| compound | space group | case | theory | result |
|---|---|---|---|---|
| CuCNSe | R3m | - | PBEsol | static dielectric constant 5.9 |
| Zr₂TaSiC₄ | #156 | -1.5% (11-20) biaxial strain | PBEsol | volume 13.8 Å³ per atom |